- Au2PtPdCa4P4 (space group Imm2): HSEsol mixing energy relative to Ca2PdAuP2 and Ca2PtAuP2 in the P-6m2 structure -2.085 meV per atom